Calculated properties

Task: estimate the r²SCAN+rVV10 result for Ag2Cl6PbSr [R-3, no. 148].
Answer: E_form -1.52 eV atom⁻¹

Q: What does DFT-r2SCAN give for CaGd2InS [P4/mmm, no. 123] (remark: not the ground state)?
A: The E_form is -1.01 eV atom⁻¹.

Q: What does DFT-r2SCAN give for Ba3Mg2Zn [P4/mmm, no. 123]?
A: The E_form is -0.08 eV atom⁻¹.

Q: What does DFT-PBEsol give for As4Ga2Sr3 [C2/c, no. 15]?
A: The E_form is -0.87 eV atom⁻¹.

Q: What does DFT (LDA) give for S2Se4Sn2Te [C2, no. 5] (remark: doubtful: it includes the strain energy of another functional's geometry)?
A: The E_form is -0.26 eV atom⁻¹.

Task: estimate the MS1 result for Cu2PSe4 [I-42m] (remark: doubtful: it includes the strain energy of another functional's geometry).
Answer: E_form -0.08 eV atom⁻¹

Q: What does MACE-MPA-0 (machine-learned potential) give for AlGa3Rh4Y2 [Amm2, no. 38]?
A: The E_form is -0.84 eV atom⁻¹.

Q: What does TM give for AsB2Nb4Sn [P-6m2, no. 187] (remark: doubtful: it includes the strain energy of another functional's geometry)?
A: The E_form is -0.68 eV atom⁻¹.

Task: estimate the rev-vdW-DF2 result for La4S3Sn [I4/mmm, no. 139].
Answer: E_form -1.88 eV atom⁻¹

Q: What does LAK give for CuAt [F-43m]?
A: The E_form is -0.35 eV atom⁻¹.

Task: estimate the DFT-r2SCAN result for InZn3Zr2 [Pmm2, no. 25].
Answer: E_form -0.36 eV atom⁻¹

Q: What does rSCAN give for MgCuP [P63mc] (remark: doubtful: it includes the strain energy of another functional's geometry)?
A: The E_form is -0.47 eV atom⁻¹.